Computed values

| formula | space group | case | functional | AMSET input longitudinal modulus [GPa] |
|---|---|---|---|---|
| cubic AgBiSe2 | Fd-3m, #227 | temperature: 600, bands: hse06, carriers: electrons, doping: 19 | strained cells' stresses (r²SCAN+rVV10) | 94 |
| Ge3TeSe2 | Pnma | temperature: 600, bands: hse06, carriers: electrons, doping: 19 | strained cells' stresses (r²SCAN+rVV10) | 49 |
| triclinic LiMoO2 | P-1, #2 | temperature: 900, bands: hse06, carriers: holes, doping: 19 | strained cells' stresses (r²SCAN) | 299 |
| ilmenite-type CuO3V | R-3, #148 | - | strained cells' stresses (r²SCAN) | 219 |
| cubic PoRa | Fm-3m, #225 | temperature: 600, carriers: electrons, doping: 19 | strained cells' stresses (r²SCAN+rVV10) | 48 |
| NaHg2InTe4 | I-4 | temperature: 600, bands: hse06, carriers: holes, doping: 19 | strained cells' stresses (r²SCAN) | 43 |
| monoclinic AgInO8Se2 | C2/m, #12 | - | strained cells' stresses (r²SCAN) | 67 |
| tetragonal CaTe3Tl4 | I4/mcm, #140 | temperature: 300, bands: hse06, carriers: holes, doping: 19 | strained cells' stresses (r²SCAN+rVV10) | 55 |
| monoclinic MgTe9 | C2, #5 | temperature: 600, bands: hse06, carriers: holes, doping: 19 | strained cells' stresses (r²SCAN+rVV10) | 46 |
| cubic Nb3Sb2Te5 | I-43m, #217 | temperature: 600, bands: hse06, carriers: holes, doping: 19 | strained cells' stresses (r²SCAN+rVV10) | 199 |
| WO3 | Pbcm | - | strained cells' stresses (r²SCAN) | 100 |
| orthorhombic AsHgP | Pna21, #33 | temperature: 600, bands: hse06, carriers: holes, doping: 19 | strained cells' stresses (r²SCAN) | 83 |
| monoclinic AsCdSbZn | P21/c, #14 | - | strained cells' stresses (r²SCAN) | 95 |
| chalcopyrite As2BeGe | - | - | strained cells' stresses (r²SCAN) | 152 |
| tetragonal In2Li2NiPdTi2 | P-4m2, #115 | temperature: 600, bands: hse06, carriers: holes, doping: 19 | strained cells' stresses (r²SCAN) | 198 |
| tetragonal HgSnTe4Zn | I-4, #82 | temperature: 600, carriers: electrons, doping: 19 | strained cells' stresses (r²SCAN+rVV10) | 50 |